r2SCAN+rVV10 predicts that an atom of nitrogen adsorbed on OH- and H-functionalized Si(100)-2×1 (one of each on every dimer, OH groups aligned on the same side of the row) (coverage of 0.85 nm⁻²) (remark: the gap nearly closes, so it's sensitive to the cell and method; a bond of the surface opens) has a shortest bond from adsorbate N to surface Si of 1.66 Å.

transition-state theory on r2SCAN+rVV10 gives the reaction [C2H5O]* + MoO2Cl2 → Cl* + [C2H5O]MoO2Cl at a full inhibitor layer of ethanol (bound by EtOH → C2H5O* + ½ H2; 4.7 per nm²) on bare Cu(111) slab (supercell area 1.48 nm², p_gas = 10 Pa) (remark: not checked against measurements; with estimated vibrations) an Arrhenius desorption energy E_des of the gaseous product, T = 400 °C of 0.81 eV, a log10 A (s⁻¹) for desorption of the gaseous product at 400 °C of 18.6 and a 400 °C desorption rate constant of the gaseous product, as log10(k/s⁻¹) of 12.6.